Calculated properties

| Formula | Case | Method | Remark | ¹¹⁵In NQCC (C_Q) [MHz] | Quadrupole asymmetry parameter η |
|---|---|---|---|---|---|
| low-density amorphous InGaZnO4 (5.24 g/cm³) | In atom (neighbours O at 2.08, 2.09, 2.12 and 2.23 Å; H at 1.84 Å; nearest metal Zn at 2.92 Å; 1.84 Å from the defect) at interstitial H (charge -1; as H on metal; nearest metals In at 1.8 Å, In at 1.9 Å, Zn at 2.8 Å, Zn at 3.0 Å and Zn at 3.3 Å) | HSE06 on r²SCAN geometries | such values missed their lab check, which had only other elements; a learned potential made the glass; usually not the lowest form at this charge; includes a lasting rearrangement of the glass | 224 | 0.84 |